crystal & space group & method & remark & result \\
\hline
Ti6RhGa & P4/mmm & DFT (r2SCAN) & - & maximum local magnetic moment 1.43 μ_B; magnetization 0.55 T; Fermi-level spin polarization magnitude 72 %; energy advantage of parallel spin alignment over the best alternative arrangement 92 meV per magnetic atom \\
Ce$_2$Si$_2$S$_7$ & P-1 & DFT (r2SCAN) & the magnetic order is undecided & maximum local magnetic moment 1.01 μ_B; magnetization 0.00 T; energy advantage of parallel spin alignment over the best alternative arrangement -1 meV per magnetic atom \\
YCu$_{31}$O$_{48}$ & R3 & r2SCAN+U & - & maximum local magnetic moment 0.91 μ_B; magnetization 0.03 T \\
Cu$_3$Al$_4$O$_8$ & P2$_1$/c & r2SCAN+U & the magnetic order is undecided & maximum local magnetic moment 0.71 μ_B; magnetization 0.00 T; energy advantage of parallel spin alignment over the best alternative arrangement 0.0 meV per magnetic atom \\